compound, space group, method, net magnetic moment [μB/atom]
Ni2NbO5, P-1, r²SCAN+U, 0.00